DFT results

According to r²SCAN, beryllium interstitial at the P-core 30-degree Shockley partial in cubic indium(III) phosphide (No. 216) (Burgers vector 1/6⟨112⟩, line along ⟨110⟩, glide plane (111), core structure: glide set, with its core atoms paired along the line, one defect per 16.7 Å of line) has a distance from Be to its nearest atom (in the bulk, charge +2) of 2.22 Å and a Löwdin charge of Be (in the bulk, charge +2) of 1.46 e.

At the r²SCAN level, interstitial Be at the threading screw (c-type) dislocation in GaN (P63mc) (Burgers vector [0001], line along [0001], lowest core structure found, one defect per 10.4 Å of line) shows a distance from Be to its nearest atom (at the core, charge 0) of 1.48 Å, a Löwdin charge of Be (at the core, charge 0) of 1.59 e, a distance of its best site from the core's centre (charge 0) of 0.4 Å and an excess Voronoi volume of its best site in the clean core (charge 0) of 0.7 %.

At the r²SCAN level, Be on Si's site at the Frank partial of interstitial type in Si (Fd-3m) (Burgers vector 1/3⟨111⟩, line along ⟨110⟩, fault plane (111), core structure: 5/7 ring, with every atom fourfold, one defect per 15.4 Å of line) shows a distance from Be to its nearest atom (in the bulk, charge -2) of 2.21 Å and a Löwdin charge of Be (in the bulk, charge -2) of 1.36 e.